Calculated properties

the reaction SiHCl3* → SiHCl2* + Cl* on Si-terminated TaSi2(10-12) precovered with 11.8 Si per nm², 1.53 nm² cell | rev-vdW-DF2 (remark: this method missed its lab check on clean surfaces' barriers; the clean surface's value is doubtful) | transition-state energy relative to that on the clean surface, both referenced to the gas phase: 0.02 eV
m-HfO<sub>2</sub>, H<sub>i</sub>–Ta<sub>Hf</sub>, spin state with total moment 0 μB for defect charge +2 and 1 μB for defect charge +1, metastable form of the defect at charge +1 | DD-r2SCAN (remark: one charge is never the lowest (negative U); the pair isn't bound at some charges; such values missed their lab check) | vertical emission energy for radiative capture of an electron by the defect in charge state +2: 0.90 eV | vertical photoionisation energy for electron release from charge state +1: 2.77 eV
(101)-oriented alpha-cristobalite SiO<sub>2</sub> with 4.9 Q3 Si-OH surface sites per nm², band of the symmetric N-C stretch of CH3 bonded to N (2 modes per cell) at the reacting site after the step O-SiMe3* + ZrCp(NMe2)3 → O-Zr(C5H5)(NMe2)2* + SiMe3(NMe2) (earlier: SiMe3(NMe2) binds at O-H and loses NMe2 as HNMe2), A<sub>cell</sub> = 1.6 nm² | rev-vdW-DF2 (remark: such values missed their lab check in r2SCAN+rVV10; the product may have lower forms) | intensity-weighted mean harmonic frequency: 914 1/cm
amorphous In-Ga-O with In:Ga = 2:1, In atom (bonded to 5 O at 2.06 to 2.42 Å), pristine, quenched model 5 | DFT (r2SCAN) (remark: such values missed their lab check, which had only other elements; a learned potential made the glass) | ¹¹⁵In quadrupole coupling C_Q (eQV_zz/h): 260 MHz | EFG asymmetry parameter η: 0.46
ZnSe, Pb<sub>Zn</sub> | hybrid DFT (HSE06) | free-to-bound emission linewidth at 300 K (electron capture in charge state +1): 0.32 eV
gaseous AuMe(C2H4), name: (ethylene)(methyl)gold | binary-encounter-Bethe (BEB) theory on G0W0 levels//ωB97X-D3(BJ) (remark: not checked against measurements) | peak electron-impact total ionization cross section (TICS): 16.2 Å² | electron energy at the ionization cross section maximum: 72 eV
a single Sb adatom on Os(0001) | r2SCAN+rVV10 | minimum adatom–Os distance at the TS of the lowest-barrier hop: 2.61 angstrom | elevation above the unadsorbed surface's outermost atom at the activated state of the easiest hop: 2.20 angstrom | Bader charge at the saddle point for the most favorable hop: 0.30 e | abs(m<sub>s</sub>) of the adatom from Hirshfeld partitioning, saddle point of the lowest-barrier hop: 0.00 μB
bond-breaking step that turns adsorbed CH<sub>3</sub>C(CH)C(CH<sub>2</sub>)CH<sub>3</sub> into adsorbed CH<sub>3</sub>C(CH)C(CH)CH<sub>3</sub> plus hydrogen adatom on Al/Ru-terminated RuAl(110) | RPBE//rev-vdW-DF2 (remark: not checked against measurements) | Δ<sub>r</sub>E for separately adsorbed species: -0.28 eV
the aqueous cleavage of the Si-N bond of Si(NHSiH3)2F-NHSiH3 (a cluster model of silicon nitride) by H3PO4 with H3O⁺, 3 further explicit waters, etchant at 1 mol/L, its parts already together, associative path | PBE0-D3(BJ)/SMD//B3LYP-D4 (remark: this method missed its lab check) | Gibbs free energy of the reactant complex relative to the separated reactants at 25 °C: 15.9 kJ/mol | Gibbs free energy of the first transition state (Si-O bond formation) relative to the separated reactants at 25 °C: 30.6 kJ/mol | relative Gibbs energy of the intermediate adduct (25 °C, separated reactants taken as zero): -1.9 kJ/mol | ΔG(isolated reactants → transition state 2) for cleavage of the Si–N bond at 25 °C: 8.2 kJ/mol
amorphous SiOCN with 11% H (modelled as Si40O40N18C10H14), reaction Si-O + H2S → Si-SH + H-O of one molecule with one Si-O bond, at one 1.68 Å bond picked for a low product, with the attacked Si bonded to 2 O, 1 N and 1 C, and the leaving O to 2 Si at an angle of 153° to the bond | PBE0-D3(BJ) on r2SCAN+rVV10 geometries (remark: the glass is a bond-switching model) | calculated gamma-point energy gap of the simulation cell before exposure to the molecule: 6.46 eV | calculated HOMO–LUMO gap of the reactant-complex cell at Γ: 6.24 eV | calculated zone-center band gap of the transition-state supercell: 5.40 eV | calculated Γ-point band gap of the product supercell: 6.50 eV
atomic H adsorbed on Si-terminated tetragonal WSi2(112) precovered with 7.2 N per nm², 1.24 nm² cell | rev-vdW-DF2 (remark: this method missed its lab check on clean surfaces; the surface itself rearranges) | formation energy E<sub>f</sub> with respect to gaseous H<sub>2</sub>: -0.57 eV | weakening of adsorption relative to the clean surface (positive if weaker): 0.00 eV
CuInP2S6-type monolayer of CuGaP2Se6 in its polar form, polarization up, applied field D/ε0 normal to the layer, positive upward, frozen atoms | r2SCAN+rVV10 (remark: not checked against measurements) | perpendicular electronic 2D polarizability α<sub>2D</sub>/ε_0 (slope of potential step vs. external field): 5.43 angstrom